Simulation summary

We ran harmonic transition-state theory on rev-vdW-DF2 on the MoSi₂(101̄1) surface reaction Si₃H₈* → SiH₃SiHSiH₃* + H* (hexagonal crystal structure, Si-terminated slab) (remark: this method missed its lab check on barriers; the saddle is mainly another motion than the bond's breaking) and found that its log10 k_f(200 °C) in s⁻¹ is 10.4, its log10 k_f(300 °C) in s⁻¹ is 10.7, its log10 k_f(400 °C) in s⁻¹ is 10.9, its log10 k_b (s⁻¹ per site, unit coverages) at 300 °C is 1.4 and its log10 of the reaction probability per gas-surface collision at 300 °C is -1.3. When the aqueous cleavage of the Si-O bond of Si(OSi(OH)3)(OH)2-OSi(OH)3 (a cluster model of SiO2) by HF with H3O⁺ (with 3 extra waters treated explicitly, 1 mol L⁻¹ preassembled etchant, via an associative path other than the lowest path identified) is calculated with ωB97M-V/SMD//B3LYP-D4 (remark: this method missed its lab check), the ΔG‡(25 °C, largest rise from reactants or any earlier minimum) is 56.3 kJ mol⁻¹. We ran harmonic transition-state theory on rev-vdW-DF2 on CH₃CH₂C(O)CHCHCCH* → CH₃CHC(O)CHCHCCH* + H* on Mo(110) (remark: this method missed its lab check on barriers) and found that its log10 k_f(200 °C) in s⁻¹ is 8.9, its log10 k_f(300 °C) in s⁻¹ is 9.5, its log10 k_f(400 °C) in s⁻¹ is 10.0, its log10 k_b (s⁻¹ per site, unit coverages) at 300 °C is 5.3 and its log10 of the reaction probability per gas-surface collision at 300 °C is 0.0. When polar orthorhombic (Pca21) Hf0.5Zr0.5O2 with Ba on 3.12% of the cation sites and compensating vacancies on 1.56% of the O sites ((001) film at 0% biaxial strain, one quasi-random Zr16Hf15BaO63 cell) is calculated with LDA (remark: not checked against measurements), the calculated band-gap energy (counting any defect levels) is 3.79 eV. We ran rev-vdW-DF2//r2SCAN+rVV10 on a full inhibitor layer of hexamethyldisilazane (bound by SiMe3(NHSiMe3) → Si2C6H18N* + ½ H2) on clean (110) surface of tungsten (1.48 nm² supercell, coverage of 2.0 molecules/nm²) (remark: r2SCAN+rVV10 missed its lab check on layers' densities and losses; a molecule has in effect broken) and found that its mean ΔE_r per molecule is -1.22 eV. We ran rev-vdW-DF2 on MoO(HCl)NCl₃/β-Mo₂N(001) (mixed Mo/N termination) (remark: some starts fell apart, so it may be short-lived) and found that its net QTAIM charge on the adsorbate is -2.42 e, its ΔΦ (after minus before adsorption) at one adsorbate per 1.08 nm² is -0.05 eV and its highest harmonic wavenumber of the adsorbate is 2776 cm⁻¹. When Ir(C₂H₄)(ads) on Ir(111) is calculated with rev-vdW-DF2 (remark: this method missed its lab check), the formation energy relative to Ir(s), CH₄(g) and H₂(g) is 2.12 eV. When an In atom (bonded to 5 O; 2.87 Å from the defect) at an O vacancy holding one H (charge +1; as H on metal; the missing O was bonded to 3 In and 1 Ga; nearest metals Ga at 2.0 Å, In at 2.3 Å, In at 2.4 Å, In at 2.5 Å and In at 2.9 Å) in amorphous In-Ga-Zn oxide (In:Ga:Zn = 3:1:1) is calculated with LAK on r2SCAN geometries (remark: such values missed their lab check, which had only other elements; a learned potential made the glass), the ¹¹⁵In NQCC (C_Q) is 185 MHz. We ran r2SCAN+rVV10 on pseudomorphic Pd on Al(111) and found that its biaxial coherency strain relative to the film's own unstrained face-centered cubic (111) plane (positive in tension) is 2.5 %. We ran HSE06 on Y₃AlC (space group Pm3̄m, cubic) (geometry optimized at the r²SCAN level) (remark: its Fermi surface is small, so slight doping could change this greatly) and found that its G/A (ballistic) across (001) is 0.0377 ×10¹⁵ S/m², its G/A (ballistic) across (110) is 0.0343 ×10¹⁵ S/m² and its G/A (ballistic) across (111) is 0.0348 ×10¹⁵ S/m². We ran r2SCAN + Landauer transport on Zn at the symmetric Σ11 (113)[11̄0] tilt GB in face-centered cubic Rh (substitutional at Rh site, 8.35 solute atoms/nm²) (remark: this method missed its lab check on pure metals' clean boundaries; may not be converged) and found that its added area-specific resistance vs. the undoped boundary is 0.352 fΩ m², its RA is 0.546 fΩ m², its R̄ is 56.2 % and its area-normalised Landauer conductance, G/A is 1.030 ×10¹⁵ S/m². When a substitutional Al dopant in cubic diamond (C) is calculated with HSE06, the d_min(Al–C), q = +1 is 1.78 Å, the aluminum displacement from the lattice site in the +1 charge state is 0.01 Å, the d_min(Al–C), q = 0 is 1.76 Å, the aluminum displacement from the lattice site in the 0 charge state is 0.02 Å, the d_min(Al–C), q = -1 is 1.77 Å and the aluminum displacement from the lattice site in the -1 charge state is 0.00 Å.